formula & symmetry & method & bulk modulus [GPa] \\
\hline
Ga3AlBSb5 & Imm2 & PBEsol & 59 \\
Al5As3Sb2 & R3m & PET-OMAD-S (machine-learned potential) & 59 \\
D022 MoNi3 & I4/mmm & r2SCAN & 255 \\
GaZn$_{2}$Sr & R$\bar{3}$m, No. 166 & PBEsol & 47 \\